First-principles data

Task: estimate the mBJ result for Co1 Ge1 Na2 O4 (Pmn2_1, no. 31) (AFM, alternating (001) planes).
Answer: largest single-site spin moment (m_max) 2.773 μB
In the lab, Co1 Ge1 Na2 O4 (phase not stated) shows an ordered moment of 3 μB (for Co, 1.2 K).

Q: What does GGA-PBE give for SrCo4C (strontium cobalt carbide) (Pnma, no. 62)?
A: The largest single-site spin moment (m_max) is 1.420 μB.